| crystal | space group | system | method | remark | result |
|---|---|---|---|---|---|
| amorphous-phase Ga<sub>2</sub>O<sub>3</sub> | - | Ga atom (bonded to 4 O; 3.12 Å from the defect) at interstitial H (charge +1; as a hydroxyl; nearest metals Ga at 2.5 Å, Ga at 2.5 Å, Ga at 2.7 Å, Ga at 2.9 Å and Ga at 3.1 Å) | LAK on r2SCAN geometries | such values missed their lab check; a learned potential made the glass | quadrupole coupling C_Q of ⁷¹Ga -16.4 MHz |
| dissociation of adsorbed H<sub>2</sub>O into adsorbed OH and H on Ir(100) | - | - | r2SCAN+rVV10//rev-vdW-DF2 | the same calculation in rev-vdW-DF2 missed its lab check | activation barrier from the adsorbed reactant 0.77 eV; energy of the transition state relative to the gas-phase reactant 0.05 eV |
| rutile GeO<sub>2</sub> (P42/mnm) doped with Ti on 4.17% of the Ge sites (1.5×10²¹ cm⁻³) | - | without spin-orbit coupling, periodic arrangement of neutral dopant atoms, undoped bulk r2SCAN cell dimensions | DFT (r2SCAN) | not checked against measurements | shift of the valence band edge on doping (aligned at the host's cores) -0.005 eV; spectral weight kept by the valence band edge 100 %; share of the valence band edge on Ti 0.1 %; shift of the conduction band edge on doping (aligned at the host's cores) 0.180 eV; spectral weight kept by the conduction band edge 72 %; share of the conduction band edge on Ti 19 % |
| the transition state of the gas-phase protolysis Ru(Me-amd)2(CO)2 + H2O2 → Ru(Me-amd)(OOH)(CO)2 + HMe-amd | - | singlet path; HMe-amd: N,N'-dimethylacetamidine, Me-amd: N,N'-dimethylacetamidinate | ωB97X-D3(BJ) | - | magnitude of the imaginary frequency 128 cm-1; total Hirshfeld charge on the first reactant's atoms 0.07 e |
| zinc-blende GaP | F-43m | Cr on Ga's site, charge -1, 4 unpaired electrons | DFT (PBEsol) | rough, as its electronic state depends on the k-points; sensitive to a small gap between the defect's levels | stretching force constant between Cr and P (the 3 nearest P) 7.1 eV/Å²; stretching force constant between Cr and P (the 4th nearest P) 6.6 eV/Å² |
| hafnium dioxide | - | primary knock-on hafnium atom, monoclinic baddeleyite, a < b < c, β = 99°, bonded to 7 O, 192-atom supercell at 0 K, recoil along [-0.6 -0.44 1], 25° from pointing at a bonded neighbour, impact parameter 0.9 Å to the O atom 2.0 Å ahead, single trajectory at 17.2 eV recoil energy | r2SCAN molecular dynamics | may be off, as a trajectory didn't conserve energy well | distance of the struck atom from its site (at 10.55 fs) 0.45 Å; distance of the struck atom from its site (at 13.35 fs) 0.56 Å; distance of the struck atom from its site (at 19.43 fs) 0.77 Å; distance of the struck atom from its site (at 28.18 fs) 1.03 Å; distance of the struck atom from its site (at 42.31 fs) 1.33 Å; distance of the struck atom from its site (at 61.06 fs) 1.52 Å |
| reaction Co(tmeda)Cl2* + H* → Co(tmeda)Cl* + HCl* on Co/Si-terminated CoSi2(110) | - | tmeda: tetramethylethylenediamine | harmonic transition-state theory on rev-vdW-DF2 | this method missed its lab check on barriers; the path's real top is probably higher; probably too high; only an estimate, as no saddle converged | log10 of the forward rate constant in s⁻¹ (200 °C, per site at unit coverages) 5.1; log10 of the forward rate constant in s⁻¹ (300 °C, per site at unit coverages) 7.0; log10 of the forward rate constant in s⁻¹ (400 °C, per site at unit coverages) 8.4; log10 of the backward rate constant in s⁻¹ (300 °C, per site at unit coverages) 9.5 |
| amorphous phase of In-Ga-Zn-O with 2:3:1 cation stoichiometry | - | H atom (neighbours Zn at 1.73 Å (which has 4 O), In at 1.84 Å (5 O); nearest O at 2.42 and 2.50 Å) at an O vacancy with one H 2.3 Å away (charge 0; as H on metal; the missing O was bonded to 2 In and 1 Ga; the metals nearest to the vacant site are Ga at 1.6 Å, In at 1.9 Å, In at 3.3 Å, In at 3.4 Å and Ga at 3.6 Å) | HSE06 on r2SCAN geometries | not checked against measurements; a learned potential made the glass; this form is never the stable one in HSE06 | isotropic ¹H hyperfine coupling 32.6 MHz; principal ¹H hyperfine value (smallest in size) 29.5 MHz; principal ¹H hyperfine value (middle in size) 30.4 MHz; principal ¹H hyperfine value (largest in size) 37.9 MHz |
| Rh(CH3C(O)CHC(CH2)O)(acac) adsorbed on Rh(100) | - | acac: acetylacetonate | RPBE//rev-vdW-DF2 | the same calculation in rev-vdW-DF2 missed its lab check | formation energy (against Rh(s), CH4(g), H2O(g) and H2(g)) 13.55 eV |
| the gas-phase abstraction Si(CH3)3(N(CH3)2) + CF3 → Si(CH2)(CH3)2(N(CH3)2) + CHF3 | - | - | ωB97X-D3(BJ) | - | C-H distance (new bond in the second product) 1.10 Å; C-H Mayer bond order (new bond in the second product) 0.99; Hirshfeld charge on the C in the second product 0.21 e |
| α-aluminium oxide | R-3c | Si substitutional on Al complexed with a La substitutional on Al, charge 0, spin 1/2, about C1 symmetry, nucleus: Si with 3 O at 1.69 to 1.72 Å, part of the defect and with the most spin | DD-PBE0 on HSE06 geometries | this charge is never the stable one; the isotropic part lacks core polarization | isotropic ²⁹Si hyperfine coupling a -2175 MHz; axial ²⁹Si hyperfine coupling b (A∥ = a + 2b) -51.9 MHz |
| GaN(10-10) (clean surface) | - | surface N atom (bonded to 3 Ga, and to C of the adsorbate; level with the adsorbate-free surface's top heavy atom) beside reacted W(CO)6 (split into C6O5W (on Ga and N) and O (on Ga)), adsorbate coverage of 1.01 per nm² | r2SCAN ΔSCF on r2SCAN+rVV10 geometries | its lab check passed, but had no case like this; other products may be lower | core-level N 1s binding energy (from the vacuum level of the adsorbate-free surface, calibrated to one measured line) 402.79 eV; core-level N 1s binding-energy shift (relative to the substrate's own line) 1.00 eV; initial-state part of the N 1s shift (relative to the substrate's own line) 0.71 eV; final-state (screening) part of the N 1s shift (relative to the substrate's own line) 0.29 eV |
| α-AlF3(01-12) with one added AlF3 unit | - | reaction Al* + 3 F* + N2H4(g) → AlF3(N2H4)(g) at the added Al atom (originally bonded to 5 F), 1.92 nm² cell | HSE06-D3(BJ)//r2SCAN+rVV10 | not checked against measurements | overall reaction energy per atom removed 1.39 eV |
| Si vacancy near the interface of a HfO<sub>2</sub>/SiO<sub>2</sub> stack on Si(001) | - | interface 1: upper (001) face of Si next to SiO<sub>2</sub>, distance into Si: 1.7 Å, site coordination: 4 Si | hybrid DFT (HSE06) | one site in one model; this method missed its lab check | isotropic Si-29 hyperfine coupling of the atom with the most spin (charge state -1) -446.5 MHz |
| amorphous indium zinc oxide with an atomic In:Zn ratio of 5:1 | - | O atom (neighbours In at 2.07 Å (which has 5 O), In at 2.08 Å (5 O), In at 2.08 Å (6 O)), pristine, quenched model 6, 1 eV broadening, energies calibrated against the measured ZnO peak | LAK with a full core hole on r2SCAN geometries | not checked against measurements; a learned potential made the glass | peak cross-section of the O K-edge absorption (1st of 4 peaks) 1.07 Mb; peak cross-section of the O K-edge absorption (2nd of 4 peaks) 0.55 Mb; peak cross-section of the O K-edge absorption (3rd of 4 peaks) 0.68 Mb; peak cross-section of the O K-edge absorption (4th of 4 peaks) 0.46 Mb |
| α-cristobalite SiO2(101) with 4.9 single silanols per nm² | - | band of the O-H stretch of OH bonded to Ru (one mode per cell) at the reacting site after the step O-Ru(C5H5)* + H2O → O-Ru(OH)* + CpH (earlier: RuCp2 binds at O-H and loses Cp as CpH), 1.6 nm² cell | r2SCAN+rVV10 | such values missed their lab check in r2SCAN+rVV10; the product may have lower forms | harmonic wavenumber 3727 cm-1; anharmonic wavenumber (Morse estimate) 3534 cm-1; harmonic wavenumber with D in place of H 2713 cm-1 |
| slab model of the tetragonal ZrO<sub>2</sub> (101) surface (P42/nmc, free-standing, 6 cation layers) | - | hkl for a 3.6 × 3.6 × 5.2 Å cell, bare, 1 × (Zr → Be) and 1 V_O per 45 Å² cell, dopants mid-slab | r2SCAN+rVV10 | not checked against measurements; the doped film is only metastable | mean effective coordination number of Be 4.0; mean bond length of Be 1.692 Å; mean Bader charge of Be 1.74 e; shortest distance from Be to O vacancy 2.86 Å; mean change in the bond vectors far from the dopants 0.14 Å |
| vitreous LaAlO<sub>3</sub> | - | reaction Al-O + HCl → Al-Cl + H-O of one molecule with one Al-O bond, at one 1.74 Å bond picked for a low transition state and for a low product, with the attacked Al bonded to 4 O, and the leaving O to 2 Al and 1 La at angles of 121° and 143° to the bond | r2SCAN+rVV10 | a learned potential made the glass; other bonds change too; the molecule splits at another bond first; the attacked bond doesn't fully break | zero-point correction to the reaction energy (from the free gas and the empty glass) 0.12 eV |
| free-standing (-111) slab of monoclinic (P21/c) ZrO<sub>2</sub> with 6 cation layers | - | bare film, 1 Zr replaced by Al and 1 O replaced by F per 44 Å², dopants one cation layer below the surface | one-shot HSE06 on r2SCAN+rVV10 orbitals and geometries | not checked against measurements; the k-mesh can miss a band edge | ionisation energy (face near the dopants) 7.64 eV; ionisation energy (far face) 7.59 eV; electron affinity (face near the dopants) 2.54 eV; electron affinity (far face) 2.49 eV; computed band gap (counting any surface states) 5.10 eV |
| Ti<sub>2</sub>AlN | P6<sub>3</sub>/mmc | V_Ti–O complex | r2SCAN+rVV10 on rescaled r2SCAN geometries | not checked against measurements | log10 of the vacancies per host atom needed to trap half of the O (100 °C) -2.8; log10 of the vacancies per host atom needed to trap half of the O (400 °C) -1.8; log10 of the vacancies per host atom needed to trap half of the O (800 °C) -1.3 |
| tetragonal P4mm PbZr<sub>0.5</sub>Ti<sub>0.5</sub>O<sub>3</sub>(001) slab between two VN(001) contacts held at the same potential | - | 17 cation planes thick, ending in (Zr,Ti)O2, ordered alloy, rock-salt VN strained to fit the film, abrupt single-domain model | LDA on r2SCAN+rVV10 geometries | not checked against measurements; sensitive to spin; carriers spilled into the film in r2SCAN+rVV10, so barriers and fields reflect a pinned band edge, not the interface | out-of-plane electric field in the film (negative if it opposes the polarization) -1.9 MV/cm |
| amorphous phase of In-Ga-Zn-O with 5:1:6 cation stoichiometry | - | In atom (bonded to 6 O at 2.07 to 2.34 Å), defect-free, melt-quenched sample 7 | DFT (r2SCAN) | such values missed their lab check, which had only other elements; a learned potential made the glass | quadrupole coupling C_Q of ¹¹⁵In 187 MHz; field-gradient asymmetry η 0.23 |
| hydroxylated (001) face of anatase-phase TiO<sub>2</sub> bearing 4.7 terminal OH groups per square nanometer | - | surface Ti atom (bonded to 6 O; 1.4 Å below the adsorbate-free surface's top heavy atom) beside the adsorbed product of the step O-H* + Ti(OEt)4 → O-Ti(OEt)3* + EtOH, adsorbate coverage of 0.78 per nm² | HSE06 ΔSCF on r2SCAN+rVV10 geometries | its lab check passed, but had no case like this; the real surface's full reconstruction is left out; its calibration, in a metal, may not carry over; the product may have lower forms; less sure for a transition metal in a compound | core-level Ti 2p3/2 binding energy (from the vacuum level of the adsorbate-free surface, calibrated to one measured line) 463.36 eV |
| polar orthorhombic (Pca21) ZrO2 with La on 6.25% of the cation sites and compensating vacancies on 1.56% of the O sites | - | (001) film at +1% biaxial strain, one quasi-random Zr30La2O63 cell, uniform polarization reversal with oxygen crossing the cation planes, through Pbcm | DFT (PBEsol) | the same calculation in r2SCAN+rVV10 missed its lab check; real films switch at far lower fields | intrinsic coercive field from the path's steepest slope (forward) 14.5 MV/cm; intrinsic coercive field from the path's steepest slope (backward) 14.3 MV/cm |
| the gas-phase dissociative ionization e⁻ + Si(NMe2)(OMe)2 → Si(OMe)2 + NMe2⁺ (rearranged) + 2 e⁻ | - | - | B2GP-PLYP-D3(BJ)//ωB97X-D3(BJ) | not checked against measurements | thermochemical threshold energy at 0 K 7.69 eV |
| C54 TiSi<sub>2</sub> (113) twin boundary with W substituting for Si | - | 2.79 solute atoms per nm², with a the shortest axis and c the longest | r2SCAN + Landauer transport | this method missed its lab check on pure metals' clean boundaries; may not be converged | specific resistance added to the clean boundary's 0.070 fΩ m²; specific resistance 1.74 fΩ m²; mean electron reflection probability 51.1 %; Landauer conductance per area 0.2936 ×10¹⁵ S/m² |
| loss of one H atom from adsorbed N(CH<sub>3</sub>)<sub>3</sub> to the surface, forming CH<sub>3</sub>N(CH<sub>2</sub>)CH<sub>3</sub>* and H*, on Al-terminated NiAl(100) | - | - | harmonic transition-state theory on rev-vdW-DF2 | this method missed its lab check on barriers | log10 of the forward rate constant in s⁻¹ (200 °C) 2.6; log10 of the forward rate constant in s⁻¹ (300 °C) 4.4; log10 of the forward rate constant in s⁻¹ (400 °C) 5.6; log10 of the backward rate constant in s⁻¹ (300 °C, per site at unit coverages) -2.9; log10 of the reaction probability per collision from the gas (300 °C) -2.9 |
| amorphous phase of In-Ga-Zn-O with 4:2:3 cation stoichiometry | - | Zn atom (neighbours O at 1.91, 1.97 and 2.14 Å; H at 1.64 Å; nearest metal In at 3.03 Å; 1.64 Å from the defect) at an O vacancy holding one H (charge -1; as H on metal; the missing O was bonded to 1 In, 1 Ga and 2 Zn; nearest metals Zn at 1.6 Å, Ga at 1.7 Å, Zn at 2.0 Å, In at 2.6 Å and Zn at 3.2 Å) | DFT (r2SCAN) | such values missed their lab check; a learned potential made the glass; it may ionize in a larger cell; metals trap two of the electrons, and in HSE06 such forms are almost never as stable as charge +1 | quadrupole coupling C_Q of ⁶⁷Zn 23.6 MHz; field-gradient asymmetry η 0.76 |
| gaseous GeMe3(OtBu) | - | name: (tert-butoxy)trimethylgermane | G0W0@ωB97X-D3(BJ)//ωB97X-D3(BJ) | - | binding energy of occupied level 13 (counted from the highest, with levels of like energy grouped) 18.5 eV |
| layered hexagonal (held flat) AlN with C on 2.08% of the anion sites and O on 2.08% of the anion sites | - | stress-free, Al48CN46O cell | r2SCAN+rVV10 | not checked against measurements | lattice constant a 3.288 Å; lattice constant c 4.155 Å |
| Pd/Pd(111), single adatom at a B-type step | - | - | transition-state theory on PBEsol | the same calculation in r2SCAN+rVV10 missed its lab check on barriers; the program warned about an electronic state; only a scale, as the barrier is under 3 kT | rate per path of hopping on the terrace (250 °C) 1.2e+11 s⁻¹; rate per path of hopping on the terrace (400 °C) 2.2e+11 s⁻¹ |
| (NH<sub>2</sub> + H)/Si(100)-(2×1) (one pair per dimer, all NH<sub>2</sub> on one side of the row) | - | O atom (in O2Ru; bonded to Ru, and to 2 Si of the surface) of reacted RuO4 (split into ORu (on Si) and 3 × O (on Si)), adsorbate coverage of 0.85 per nm² | r2SCAN ΔSCF on r2SCAN+rVV10 geometries | not checked against measurements; other products may be lower | core-level O 1s binding-energy shift (relative to O bonded to Ru in gaseous RuO4) -3.62 eV; initial-state part of the O 1s shift (relative to O bonded to Ru in gaseous RuO4) -2.20 eV; final-state (screening) part of the O 1s shift (relative to O bonded to Ru in gaseous RuO4) -1.42 eV |